Simulation summary

Calculations on 2L α-In2Se3 (tetrahedral sides inward, AcBbA/BcCaB → AcBbA/CaAbC sliding) (ε_biaxial = -1%, registry given bottom first, anions in caps) with rev-vdW-DF2 (remark: not checked against measurements; a layer's own planes slip at some shifts, so it may keep its form only by symmetry; sensitive to the choice of valence shells) yield a shear domain wall energy γDW from the Frenkel-Kontorova model of 0.618 eV/nm, a formation energy of a tensile domain wall within the FK model of 1.140 eV/nm and a domain wall (DW) width (tensile type, Frenkel-Kontorova estimate) of 6.58 nm.
With DFT-LDA, we obtain for 2L-SnSe2 (antiparallel, AbC AcB → AbC BaC sliding) (out-of-plane pressure of 2 GPa, stacking labeled bottom to top, anions in uppercase) (remark: not checked against measurements) a shear domain wall energy γDW from the Frenkel-Kontorova model of 1.194 eV/nm, a formation energy of a tensile domain wall within the FK model of 1.952 eV/nm and a domain wall (DW) width (tensile type, Frenkel-Kontorova estimate) of 3.32 nm.